According to ωB97M-V with measured sublimation enthalpies and rev-vdW-DF2's formation energy of the solid, the reaction Ti(CH3CH(CH3)O)4(g) + 3/2 [AlCl3]2(g) + 5/2 H2(g) → Al3Ti(s) + 4 CH3C(CH3)O(g) + 9 HCl(g) (remark: this method missed its lab check) has a ΔHr at 298 K of 15.91 eV. At the ωB97M-V with measured sublimation enthalpies and rev-vdW-DF2's formation energy of the solid level, the reaction NbBr5(g) + 13/2 SiH2I2(g) → NbSi2(s) + 5/4 SiBr4(g) + 13/4 SiI4(g) + 13/2 H2(g) (remark: this method missed its lab check) shows a ΔHr at 298 K of -3.32 eV.